Calculated properties

Y<sub>4</sub>N<sub>2</sub>Te<sub>3</sub> in P2<sub>1</sub>/c | r2SCAN+rVV10 | electron effective mass at 16° from [10−1] 1.3 mₑ | effective mass of electrons along the crystallographic b axis 1.6 mₑ | electron effective mass at 20° from [101] 3.6 mₑ
Rb<sub>2</sub>BaIrO<sub>5</sub> in Immm | r2SCAN | effective electron mass in the a direction 1.0 mₑ | effective mass of electrons along the crystallographic b axis 8.1 mₑ | conduction-band effective mass along c 26 mₑ
Sr<sub>3</sub>Sc<sub>2</sub>Bi<sub>4</sub> in C2/m | r2SCAN+rVV10 | effective mass of electrons along the crystallographic b axis 1.7 mₑ | effective electron mass at 7° to the ab-plane normal 2.7 mₑ | electron effective mass at 7° from the a axis 6.9 mₑ
CaInGaO<sub>4</sub> in Cmcm | r2SCAN | conduction-band effective mass along c 0.25 mₑ | effective mass of electrons along the crystallographic b axis 0.33 mₑ | effective electron mass in the a direction 0.38 mₑ
RbK2PaS4 in P2/m, No. 10 | r2SCAN+rVV10 | effective mass of electrons along the crystallographic b axis 3.2 mₑ
Ti<sub>2</sub>I<sub>5</sub>Br in Amm2 | r2SCAN+U+rVV10 | effective mass of electrons along the crystallographic b axis 1.8 mₑ | conduction-band effective mass along c 5.0 mₑ | effective electron mass in the a direction 12 mₑ
C<sub>12</sub>H<sub>22</sub>O<sub>6</sub>Zn in P-1 | r2SCAN+rVV10 | electron effective mass at 18° from [1−10] 2.0 mₑ | electron effective mass at 12° from the c axis 6.5 mₑ | electron effective mass at 30° from the a axis 16 mₑ
AgZnInSe<sub>3</sub> in Cm | r2SCAN+rVV10 | effective mass of electrons along the crystallographic b axis 0.078 mₑ | effective electron mass at 28° to the ab-plane normal 0.097 mₑ | electron effective mass at 28° from the a axis 0.10 mₑ
NaNpO<sub>2</sub>(CO<sub>3</sub>) in Pmn2<sub>1</sub> | r2SCAN | effective electron mass in the a direction 35 mₑ
Cs2ZnVS4 in Fddd | r2SCAN+rVV10 | effective mass of electrons along the crystallographic b axis 11 mₑ | effective electron mass in the a direction 11 mₑ
C20H13N3S in P-1 | r2SCAN+rVV10 | electron effective mass at 19° from [11−1] 1.2 mₑ | electron effective mass at 7° from [1−11] 4.3 mₑ | electron effective mass at 11° from [1−1−1] 8.5 mₑ
Na2NpTiO6 in P4mm | r2SCAN | electron effective mass in the ab plane 2.4 mₑ | conduction-band effective mass along c 1.9 mₑ
Tl3Sb2AsTe6 in C2/m | r2SCAN+rVV10 | electron effective mass at 19° from the a axis 0.11 mₑ | effective mass of electrons along the crystallographic b axis 0.13 mₑ | effective electron mass at 19° to the ab-plane normal 0.15 mₑ
Ba2InTe4 in P-1 | r2SCAN+rVV10 | effective electron mass in the a direction 0.21 mₑ | electron effective mass at 4° from the c axis 8.8 mₑ | electron effective mass at 4° from the normal to the ac plane 28 mₑ
Ba<sub>5</sub>Re<sub>3</sub>O<sub>15</sub>Br in P6<sub>3</sub>cm | r2SCAN | electron effective mass in the ab plane 38 mₑ | conduction-band effective mass along c 24 mₑ
laurionite (lead chloride hydroxide) | r2SCAN | effective mass of electrons along the crystallographic b axis 0.53 mₑ | effective electron mass in the a direction 1.1 mₑ | conduction-band effective mass along c 3.0 mₑ
Ca4O3F2 in C2/m | r2SCAN | electron effective mass at 16° from [101] 0.46 mₑ | effective mass of electrons along the crystallographic b axis 0.66 mₑ | electron effective mass at 3° from [10−1] 0.67 mₑ
C<sub>4</sub>H<sub>5</sub>O<sub>3</sub>F<sub>3</sub> in C2 | r2SCAN+rVV10 | effective mass of electrons along the crystallographic b axis 17 mₑ | effective electron mass at 12° to the ab-plane normal 22 mₑ
C<sub>10</sub>H<sub>6</sub>N<sub>2</sub>O<sub>6</sub>Re<sub>2</sub> in P2<sub>1</sub>/m | r2SCAN+rVV10 | conduction-band effective mass along c 2.5 mₑ
Ba<sub>2</sub>ZnCoO<sub>2</sub>Te<sub>2</sub> in P3m1 | r2SCAN+rVV10 | electron effective mass in the ab plane 3.4 mₑ
MgTiO3 in P-1 | r2SCAN | effective mass of electrons at an angle of 7° to the crystallographic b axis 2.4 mₑ | electron effective mass perpendicular to the bc plane 4.7 mₑ | effective electron mass at 15° to the ab-plane normal 5.8 mₑ
GaAl<sub>2</sub>Sb<sub>3</sub> in Cc | r2SCAN+rVV10 | conduction-band effective mass 21° off the bc-plane normal 0.22 mₑ | electron effective mass at 21° from the c axis 0.31 mₑ | effective mass of electrons along the crystallographic b axis 0.31 mₑ
FrTl<sub>4</sub>F<sub>5</sub> in C2/m | r2SCAN | electron effective mass at 4° from the a axis 0.35 mₑ | effective mass of electrons along the crystallographic b axis 0.62 mₑ | effective electron mass at 4° to the ab-plane normal 7.0 mₑ
C11H23Cl2NSi2Ti in P-1 | r2SCAN+rVV10 | electron effective mass at 2° from the a axis 38 mₑ